r²SCAN+rVV10 gives the reaction O-Ta(OEt)4* + H2O → O-Ta(OH)(OEt)3* + EtOH (co-reactant's ligand exchange; following O-H* + Ta(OEt)5 → O-Ta(OEt)4* + EtOH; the grafted Ta is bonded to one O and one OH of the surface) on α-cristobalite SiO2(101) with 4.9 single silanols per nm² (1.63 nm² cell) (remark: this method missed its lab check on barriers; the path ends above the lowest product, and the step's own rise may be far lower) an overall E_a (max. rise from any state to a later state, incl. desorption) of 1.57 eV.
DFT (PBEsol) predicts that Co (P63/mmc) ((0001)[1-100] shear loading, all other σ_ij = 0) (remark: this method missed its lab check) has a τ_ideal (true shear stress, first peak) of 7.86 GPa and a ratio of ideal shear strength to shear modulus of 0.070.
r²SCAN+rVV10 on rev-vdW-DF2 geometries predicts that an ordered monolayer of the carboxylic acid C7H6O2 (R-COOH → RCOO* + H*, R = phenyl, H* on a surface anion) on clean AlN(10-10) (remark: this kind of calculation missed its lab check) has an optimal packing density among 2.59, 3.24 and 4.32 (lowest energy per molecule) of 3.24 molecules/nm².
PBE0-D3(BJ)//ωB97X-D3(BJ) predicts that the protonolysis channel of the gas-phase YCl3 + CH3CH(CH3)OH reaction leading to Y(CH3CH(CH3)O)Cl2 + HCl (remark: the same calculation in ωB97M-V missed its lab check on transition metals' reaction enthalpies) has an enthalpy of reaction at 298 K of 30.2 kJ/mol.
DFT (PBEsol) predicts that randomly distributed substitutional C on Si sites in ZrSi2 (Cmcm) (5.9 defects per 100 lattice sites, i.e. 9% of the Si sublattice) has a mass per unit volume of 5.03 g cm⁻³ and a volume change relative to the perfect crystal with the same number of lattice sites (uncertainty at least 0.5 percentage points) of -2.4 %.
r²SCAN+rVV10 predicts that the reaction Li(CH3COO)* → Li vacancy + Li(CH3COO)(g) at a top Li atom (originally bonded to 5 F) on LiF(100) (1.18 nm² cell) (remark: not checked against measurements) has an etch product desorption energy of 3.21 eV.
LAK on r²SCAN geometries predicts that the metal atom (of those within 4 Å) whose 1s level changes most at interstitial H (charge +1) in amorphous In-Ga oxide (In:Ga = 1:2) (remark: such values missed their lab check; a learned potential made the glass; some sites include a lasting rearrangement of the glass) has an absolute ⁷¹Ga C_Q (mean of 21 sites where that metal is Ga) of 19.8 MHz, a lowest absolute value of e²qQ/h (C_Q) for ⁷¹Ga among 21 such sites occupied by gallium of 6.8 MHz, a max abs(C_Q) of ⁷¹Ga for 21 sites with Ga as that atom of 34.7 MHz, a standard deviation (1σ) of the magnitude of the ⁷¹Ga quadrupolar coupling constant C_Q over 21 sites where that atom is Ga of 7.3 MHz, a mean absolute ⁷¹Ga quadrupolar coupling constant C_Q for the 11 GaO_4 sites of 18.0 MHz and a mean absolute ⁷¹Ga quadrupolar coupling constant C_Q for the 10 GaO_5 sites of 21.7 MHz.
transition-state theory on PBEsol predicts that a single Sn adatom at a close-packed step of V(110) (remark: the same calculation in r2SCAN+rVV10 missed its lab check on barriers; the prefactor is assumed, and may be tenfold off) has a push-out rate per path for descending the step at 25 °C of 8.3e+07 s⁻¹, a push-out rate per path for descending the step at 100 °C of 5.4e+08 s⁻¹, a push-out rate per path for descending the step at 250 °C of 4.7e+09 s⁻¹ and a push-out rate per path for descending the step at 400 °C of 1.5e+10 s⁻¹.
HSE06 on r²SCAN geometries gives an O atom (bonded to 3 In; 3.91 Å from the defect) (the lower in coupling of 2 such) at interstitial H (charge -1; as a hydroxyl; nearest metals In at 2.5 Å, In at 2.6 Å, In at 2.6 Å, In at 2.8 Å and In at 2.9 Å) in non-crystalline In-Zn oxide of metal composition In:Zn = 5:1 (remark: such values missed their lab check; a learned potential made the glass; it may ionize in a larger cell; metals trap two of the electrons, and in HSE06 such forms are almost never as stable as charge +1) a C_Q(¹⁷O) of 5.19 MHz.
r²SCAN+rVV10 predicts that a Ti atom (in Cl3Ti; bonded to 3 Cl, and to 2 O of the surface) of the adsorbed product of the step TiCl3* → TiCl2* + Cl* (earlier: TiCl4 dissociates at its bond to Cl) on clean m-ZrO2(-111) (areal coverage of 0.75 per square nanometer) (remark: the product may have lower forms) has a minimum bond distance r_min(Ti–Cl) of 2.21 angstrom, a max. Ti-Cl bond distance of 2.97 angstrom, a distance from Ti to the nearest surface O atom of 1.77 angstrom, a length of the longest bond from titanium to surface oxygen of 1.80 angstrom and a vertical position with respect to the top non-H surface atom prior to adsorption of 1.2 angstrom.
ωB97M-V/SMD//B3LYP-D4 predicts that the second transition state in the aqueous cleavage of the Ge-O bond of Ge(OH)3-OH by H2O2 (keeping its O-O bond) (3 further explicit waters, etchant at 1 mol/L, associative path; at this point: H transfer) has a WBI of the Ge–O bond to the leaving group of 0.70.
HSE06 hybrid DFT predicts that Mg_Ga with added H near the a-HfO2/a-InGaZnO4 interface (d_int = 3.1 Å (in a-InGaZnO4, from interface #1)) (remark: one site in one model; its depth differs with its charge; not checked against measurements) has a detachment energy of hydrogen as a free atom when the Fermi level lies at the valence band edge of amorphous InGaZnO4 of 5.98 eV and a binding energy E_b referenced to an isolated H atom, positive for a bound state, for the Fermi level at the middle of the amorphous InGaZnO4 band gap of 4.67 eV.
r²SCAN with HSE06 band edges predicts that the point defect Na_i in ordered In0.25Al0.75P (P-43m) (ordered alloy, chemical potentials referenced to the elemental phases) (remark: a lower state may be missing; not checked against measurements) has a defect formation energy E^f for a mid-gap Fermi level of 0.80 eV and a thermodynamically stable charge state at E_F = E_VBM + E_g/2 of 1 e.
PBEsol on r²SCAN geometries gives the point defect Cr_Ru in RuAl (Pm-3m) (Δμ_i ≤ 0 and vacancy E_f ≥ 0 as the only bounds on the rich limits, no limits from other compounds) (remark: not checked against measurements) a defect formation energy of dissolved Cr, Ru-rich chemical potentials, bulk Cr reference of 1.12 eV and a defect formation energy of dissolved Cr, Al-rich chemical potentials, bulk Cr reference of -0.14 eV.
DFT (PBEsol) predicts that BAs (F-43m) (in shear on (110) along [001], other stresses relaxed) (remark: not checked against measurements) has a shear strain (engineering) at peak stress of 24.5 %.
PBEsol on HSE06 geometries gives the (F_O–Ti_Hf) defect complex in HfO2 (Pca21) (charge 0, spin 1/2, on the O site with 3 Hf at a mean 2.10 Å, about C1 symmetry, nucleus: O with 1 Ti at 2.10 Å and 3 Hf at 2.12 to 2.23 Å, 2.1 Å from the atom with the most spin) (remark: the electron may be partly the host's own) an isotropic hyperfine parameter a for ¹⁷O of 3.41 MHz, a ¹⁷O anisotropic HFCC A_aniso (A∥ = A_iso + 2A_aniso) of -2.30 MHz, an eQV_zz/h at the ¹⁷O nucleus of -0.89 MHz and a N↑ − N↓ in the atom's Voronoi cell of 0.019 electrons.
r2SCAN meta-GGA predicts that diffusion of interstitial Ru in RhSi (Pnma) (lattice parameters b < a < c) has a q_Bader(Ru) at the transition state of -0.73 e, a m_Ru at the TS of 0 μ_B, a relaxation volume at the saddle point of 19.4 Å^3, a closest Ru-Si contact in the saddle-point configuration of 2.24 angstrom and a closest Ru-Rh contact in the saddle-point configuration of 2.51 angstrom.
r²SCAN+rVV10//rev-vdW-DF2 predicts that the reaction SiH2I2* → SiH2I* + I* on Si-terminated NbSi2(10-12) precovered with 6.5 Br per nm² (1.53 nm² cell) (remark: the same calculation in rev-vdW-DF2 missed its lab check on clean surfaces' barriers; the surface itself rearranges; the layer rearranges into a higher form than its reference, and a lower one may exist; the barrier may be too low, as DFT didn't follow the whole path) has a forward activation barrier from the adsorbed reactant of 1.82 eV, a reverse activation energy relative to the separately adsorbed products of 1.31 eV and a TS energy vs. gas-phase reactant of 1.33 eV.
r2SCAN meta-GGA predicts that InSb (F-43m) (in shear on (111) along [-1-12], other stresses relaxed) (remark: not checked against measurements) has a shear strain (engineering) at peak stress of 28 %.
B3LYP-D4/C-PCM gives the intermediate in the aqueous cleavage of the Si-O bond of Si(CH3)(OH)2-OSiH3 (a cluster model of a low-k organosilicate) by acetic acid (3 further explicit waters, etchant at 1 mol/L, associative path; at this point: adduct) a Si–O(leaving group) distance of 1.944 angstrom.
DFT (PBEsol) gives the band of the bend of SiH bonded to three Si (2 modes per cell) at the reacting site before the step O-H* + O-HfCl3* → (O)2HfCl2* + HCl (earlier: HfCl4 binds at O-H and loses Cl as HCl) on OH/H-terminated Si(100)-(2×1) (one of each per dimer, all OH on the same side of the dimer row) (computational cell 1.2 nm² in area) (remark: not checked against measurements) an infrared band strength per cell for out-of-plane polarisation of 0.6 km/mol.
r2SCAN meta-GGA predicts that the (Ge_C–H_i) defect complex in diamond (C) (charge state +1, C1 symmetry) has a H–C separation averaged over 2 neighbours of the defect's hydrogen atom (96-site supercell, single-k-point sampling) of 1.136 angstrom and a total spin magnetic moment of 0 μ_B.
harmonic transition-state theory on RPBE//rev-vdW-DF2 predicts that the reaction RuF5* → RuF4* + F* on Ru/Si-terminated CsCl-type RuSi(110) with 16.5 Ru per nm² preadsorbed (slab area 0.97 × 10⁻¹⁴ cm² per cell) (remark: may be too fast, as any rise to the separated fragments isn't counted) has a log10 of the fraction of gas-phase collisions with the surface that lead to reaction at 300 °C of 0.0.
harmonic transition-state theory on RPBE//rev-vdW-DF2 gives the reaction Ni(CH2CCH2)(Cp)* → Ni(Cp)* + CH2CCH2* on Ni-terminated δ-Ni2Si(100) (axes b < a < c) (remark: an adsorbate's ring lies on the surface, and has nearly left its metal) a 200 °C forward rate constant, log10(k/s⁻¹) of 9.3, a 300 °C forward rate constant, log10(k/s⁻¹) of 9.9 and a 400 °C forward rate constant, log10(k/s⁻¹) of 10.3.
r2SCAN meta-GGA predicts that an O atom (bonded to 1 In, 2 Ga and 1 Zn; 2.68 Å from the defect) at interstitial H (charge -1; as a hydroxyl; nearest metals Ga at 2.4 Å, Zn at 2.5 Å, In at 2.6 Å, Zn at 2.8 Å and Zn at 2.8 Å) in a-InGaZnO (In:Ga:Zn = 1:3:2) (remark: such values missed their lab check; a learned potential made the glass; metals trap two of the electrons, and in HSE06 such forms are almost never as stable as charge +1) has a C_Q(¹⁷O) of -3.04 MHz and a η (EFG) of 0.61.
rev-vdW-DF2 predicts that the loss of one Cl atom from adsorbed RuCl2(CO)3 to the Ru(0001) surface, leaving RuCl(CO)3* and Cl*, at a CO precoverage of 7.9 per nm² (slab area 1.02 × 10⁻¹⁴ cm² per cell) (remark: this method missed its lab check on clean surfaces' barriers) has a forward activation barrier from the adsorbed reactant of 0.25 eV, a TS energy vs. gas-phase reactant of -2.42 eV and a change in apparent activation energy relative to the clean surface, both measured from the gas phase of 2.38 eV.
r²SCAN+rVV10 gives the band of the O-H stretch of hydrogen-bonded OH bonded to two Al (the 3rd highest in wavenumber of 4 such; one mode per cell) at the reacting site after the step O-H* + (O)2HfCl2* → (O)3HfCl* + HCl (earlier: HfCl4 binds at O-H and loses Cl as HCl, then the grafted group loses Cl as HCl to another O-H) on hydroxylated α-Al2O3(0001) with a bridging OH density of 15.3 nm⁻² (computational cell 1.4 nm² in area) (remark: such values missed their lab check in r2SCAN+rVV10; the product may have lower forms) a harmonic frequency of 3723 cm⁻¹ and a harmonic wavenumber ν̃ of the deuterated analogue (D instead of H) of 2711 cm⁻¹.
HISS + one-dimensional multiphonon theory with HSE06 coupling gives the point defect V_S in zinc-blende ZnS (F-43m) (spin-polarized, total moment 0 μB at charge state +2 and 1 μB at charge state +1) (remark: one charge is never the lowest (negative U); such values missed their lab check badly, and real capture can be far faster) a direct nonradiative multiphonon electron capture cross section at T = 300 K, initial charge state +2 of 3.7e-14 cm².
r²SCAN+rVV10 on rescaled r²SCAN geometries gives B migration by the interstitial mechanism in Ru2Al3 (I4/mmm) (remark: not checked against measurements) an activation energy for migration in the (001) plane neglecting zero-point energy of 1.84 eV and a diffusion barrier in the (001) plane with r2SCAN zero-point correction of 1.81 eV.
DFT (PBEsol) predicts that In_6 on single-layer MoSe2 (lowest-energy structure found, unreacted with the surface) (remark: the same calculation in r2SCAN+rVV10 missed its lab check; a larger cell may hold a lower, longer shape) has an energy gain per atom on clustering of isolated adatoms (positive if clustering is favorable) of 0.72 eV, an energy to remove one atom from the cluster as an isolated adatom of 1.20 eV, a cohesive energy per atom of the adsorbed cluster, including its bonding to the surface, vs. free atoms (positive = bound) of 1.93 eV, a dissociation energy into adsorbed 4-atom and 2-atom clusters of 1.51 eV and a dissociation energy into adsorbed 3-atom and 3-atom clusters of 2.07 eV.
HSE06 hybrid DFT gives extra H atom at an interstitial site near the amorphous La2O3/amorphous SiO2 interface (site 3.1 Å deep on the a-La2O3 side of interface 1, coordination 1 La + 1 O for q = +1, 3 La for q = -1, E_F at the a-La2O3 VBM, chemical potential from molecular H2) (remark: one site in one model; not checked against measurements) a formation energy of the +1 charge state of -3.04 eV and a formation energy of the -1 charge state of 3.62 eV.
rev-vdW-DF2 predicts that the reaction MoO2Br2* → MoO2Br* + Br* on Mo(321) precovered with 6.3 Br per nm² (1.11 nm² cell) (remark: this method missed its lab check on clean surfaces' barriers; the layer rearranges into a higher form than its reference, and a lower one may exist; the saddle has no imaginary mode on a rigid slab) has a forward activation barrier from the adsorbed reactant of 0.39 eV.